Crystal & Space group & Functional & Formation energy from the elements [eV/atom] \\
\hline
Sc2InAlN4 & R3m & PET-MAD-S 1.6 (machine-learned potential) & -1.40 \\
hexagonal TaVB$_{2}$ & P-6m2, no. 187 & MACE-MPA-0 (machine-learned potential) & 0.07 \\